- Bi2BrO4Tm (space group P4/mmm), ε_biax = -0.75% in the (001) plane: HSE06 electronic DOS in a window of about ±0.2 eV centered on the Fermi energy 0.371 states/eV per atom, spin polarization near the Fermi level -100 %, maximum local spin moment 1.945 μB
- C2Nb4SnZn (space group P-6m2): LDA electronic DOS in a window of about ±0.2 eV centered on the Fermi energy 0.499 states/eV per atom
- CrIrRu5Ti (space group Amm2), at 4 gigapascals: TM electronic DOS in a window of about ±0.2 eV centered on the Fermi energy 1.026 states/eV per atom
- Au2Mg2Y (space group I4/mmm), lattice parameters set to YAu2Al2 values: PBEsol electronic DOS in a window of about ±0.2 eV centered on the Fermi energy 0.538 states/eV per atom, ħω_p (directional average) 6.182 eV, in-plane Drude plasma frequency 6.333 eV, free-carrier plasma energy in the c direction 5.868 eV, ρ0λ averaged over transport directions 9.443 10⁻¹⁶ Ω m², resistivity–mean free path product in the basal plane 8.726 10⁻¹⁶ Ω m²
- MoP3TaTi (space group R3): HSE06 electronic DOS in a window of about ±0.2 eV centered on the Fermi energy 0.109 states/eV per atom
- RhSn2 (space group I4/mcm), ε_biax = +1% in the (001) plane: HISS electronic DOS in a window of about ±0.2 eV centered on the Fermi energy 0.269 states/eV per atom, E_strained − E_unstrained 3.214 meV atom⁻¹, average in-plane stress (tensile positive) 2.667 GPa
- CoZr3 (space group Cmcm): HSE06 electronic DOS in a window of about ±0.2 eV centered on the Fermi energy 0.876 states/eV per atom
- B2 RuV (space group Pm-3m), +1.5% uniaxial deformation along [111]: optB88-vdW electronic DOS in a window of about ±0.2 eV centered on the Fermi energy 1.764 states/eV per atom, average vF 2.887 10⁵ m/s, E_strained − E_unstrained 2.452 meV atom⁻¹, axial stress under uniaxial loading (tensile positive) 3.495 GPa
- Co2CuHf (space group P4/mmm): optPBE-vdW electronic DOS in a window of about ±0.2 eV centered on the Fermi energy 0.885 states/eV per atom, average vF 1.975 10⁵ m/s, spin polarization near the Fermi level -74.62 %, arithmetic mean of the Voigt and Reuss shear moduli 81.13 GPa, modulus of elasticity (Hill average) 210.1 GPa, elastic stiffness coefficient c11 245.9 GPa
- In4Bi (space group P-3m1), +1.6% uniaxial strain along [1-100]: r2SCAN electronic DOS in a window of about ±0.2 eV centered on the Fermi energy 0.419 states/eV per atom, E_strained − E_unstrained 0.482 meV atom⁻¹, axial stress under uniaxial loading (tensile positive) 0.348 GPa
- Pt3TaZn2 (space group P4/mmm): PBEsol electronic DOS in a window of about ±0.2 eV centered on the Fermi energy 0.349 states/eV per atom, arithmetic mean of the Voigt and Reuss shear moduli 89.01 GPa, modulus of elasticity (Hill average) 234.8 GPa, elastic stiffness coefficient c11 378.4 GPa, elastic stiffness coefficient c12 114.6 GPa, elastic stiffness coefficient c13 174.8 GPa
- NbTi2 (space group Fd-3m): PBEsol (remark: doubtful: two programs disagree under PBEsol) electronic DOS in a window of about ±0.2 eV centered on the Fermi energy 1.983 states/eV per atom